Au3NbSe2Te2 [Cmm2], on the lattice of Ag3NbSe2Te2 / PBEsol (remark: without LO-TO splitting) / highest-frequency Γ mode without LO–TO splitting 273 cm-1
HgBeZn2S2Se2 [P2, no. 3] / PET-MAD-S 1.6 (machine-learned potential) (remark: without LO-TO splitting) / highest-frequency Γ mode without LO–TO splitting 482 cm-1
Mg4RhNi [I422, no. 97] / PET-OMat-S (machine-learned potential) (remark: without LO-TO splitting) / highest-frequency Γ mode without LO–TO splitting 301 cm-1
AlGa3S4F4 [P3m1, no. 156] / HSE06+D3(BJ) (remark: without LO-TO splitting) / highest-frequency Γ mode without LO–TO splitting 828 cm-1
Na3AuS2 [R-3c] / r2SCAN (remark: without LO-TO splitting) / highest-frequency Γ mode without LO–TO splitting 363 cm-1
InGaAl2P4 [Pmm2, no. 25] / PBEsol (remark: without LO-TO splitting) / highest-frequency Γ mode without LO–TO splitting 431 cm-1
Ti5TaSb2 [P-4m2, no. 115] / PBEsol (remark: without LO-TO splitting) / highest-frequency Γ mode without LO–TO splitting 294 cm-1
Zn3Pt6CoNi2 [C2/m], on the lattice of Mg3Pt6CoNi2 / PBEsol (remark: without LO-TO splitting) / highest-frequency Γ mode without LO–TO splitting 220 cm-1
Hf4Cr [I4/m, no. 87] / PET-OMat-S (machine-learned potential) (remark: without LO-TO splitting) / highest-frequency Γ mode without LO–TO splitting 193 cm-1
Ba2LaRuO6 [R-3, no. 148], +2% uniaxial strain along [11-20] / HISS (remark: not the ground state; without LO-TO splitting) / highest-frequency Γ mode without LO–TO splitting 785 cm-1
γ-TiCu [P4/nmm], -1.5% biaxial strain in the (110) plane / r2SCAN (remark: without LO-TO splitting) / highest-frequency Γ mode without LO–TO splitting 322 cm-1
LiLu2NbO6 [R3, no. 146] / r2SCAN (remark: without LO-TO splitting) / highest-frequency Γ mode without LO–TO splitting 725 cm-1
CuGaCl4 [I-4, no. 82], -1% biaxial strain in the (001) plane / r2SCAN (remark: without LO-TO splitting) / highest-frequency Γ mode without LO–TO splitting 357 cm-1
RbCdSbBr3Cl3 [P1, no. 1] / SOGGA (remark: without LO-TO splitting) / highest-frequency Γ mode without LO–TO splitting 230 cm-1
HfPdGa [P-6m2, no. 187] / HSE06 (remark: without LO-TO splitting) / highest-frequency Γ mode without LO–TO splitting 235 cm-1
ZnTlAlSeTe3 [P1, no. 1] / HSE12 (remark: without LO-TO splitting) / highest-frequency Γ mode without LO–TO splitting 340 cm-1